[r²SCAN] ZrO2/CoTi interface (remark: a learned potential made the glass; this method failed a lab check: effective work function on HfO₂): gate electrode EWF = 3.86 eV
[r²SCAN] AlCo on amorphous SiO2 (remark: a learned potential made the glass): gate electrode EWF = 4.09 eV, separated-electrode WF = 4.19 eV, unrelaxed work of separation = 0.539 J m⁻²